Ag<sub>3</sub>Al<sub>5</sub>(010) slab (Cm), 5.8 Å film
functional: GGA-PBEsol
density of states within about 0.2 eV of the Fermi energy: 0.366 states/eV per atom

TaNb<sub>4</sub>Si<sub>3</sub>(101) slab (I4/mcm), 9.0 Å film
functional: HSEsol
remark: doubtful: it includes the strain energy of another functional's geometry
surface energy per unit area: 2.53 J/m2

TiAuAl(110) slab (I4mm), 8.3 Å film
functional: r²SCAN
nearest-neighbor distance averaged over all atoms: 2.707 Å
slab thickness d between the centres of the outermost atoms: 6.284 Å
smallest interatomic separation: 2.659 Å

CsLiCdSe<sub>2</sub> (I-4m2)
functional: PET-OMAD-S (machine-learned potential)
volume per atom: 27.4 Å³/atom

Sc<sub>4</sub>GeBiTe<sub>2</sub> (P2/m)
functional: HSE06
bulk modulus: 70 GPa

CsTlTe(11-20) slab (P3m1), 12.4 Å film
functional: r2SCAN+SOC
E<sub>vac</sub> − E<sub>CBM</sub>: 2.62 eV

Sr<sub>5</sub>CaSSe<sub>3</sub>Te<sub>2</sub> (Cm)
functional: GGA-PBEsol
mixing energy relative to Ca<sub>6</sub>SSe<sub>3</sub>Te<sub>2</sub> and Sr<sub>6</sub>SSe<sub>3</sub>Te<sub>2</sub> in the C2/m structure: 14.41 meV per atom

RuO2 (P42/mnm), Re substituting for Ru, 1 in 8
functional: r²SCAN
spin polarization around the Fermi energy: 3.88 %

Al<sub>4</sub>Se<sub>3</sub>SCl<sub>4</sub> (P3m1)
functional: rev-vdW-DF2
formation energy per atom: -1.29 eV atom⁻¹

Ag<sub>4</sub>Al<sub>3</sub> (Immm), neutral nitrogen in an interstitial position, 35-atom cell
functional: r2SCAN+D4
density of states within about 0.4 eV of the Fermi energy: 0.259 states/eV per atom

TaCrN (P31m)
functional: r2SCAN+rVV10
density of states within about 0.4 eV of the Fermi energy: 0.652 states/eV per atom

Mg<sub>2</sub>Ge (P4/nmm), aluminum incorporated on the magnesium sublattice (12-fold site), 1 in 16
functional: r²SCAN
a: 4.206 Å
unit cell dimension c: 6.850 Å
⟨d⟩ from the doped site to its 12 NNs: 2.957 Å
relative change in mean atomic volume: -0.693 %